Simulation summary

Formula	Space group	Case	Theory	Result
indium nitride (InN)	-	(110) thin film, about 8 Å thick	PBE+D3(BJ)	work function 4.4 eV
ordered PdTe$_{1.25}$Se$_{0.75}$	R3	-	DFT-LDA	formation energy -0.3 eV/atom
LaPd$_{2}$In intermetallic	P6$_{3}$/mmc	-	DFT (PBEsol)	density of states within about 0.2 eV of the Fermi level 0.526 states/eV per atom
ordered NiGe$_{0.5}$Si$_{0.5}$	-	(001) thin film, about 12 Å thick (on the ordered crystal's own axes), with Ti for the outermost Ge	DFT (PBE)	density of states within about 0.2 eV of the Fermi level 0.678 states/eV per atom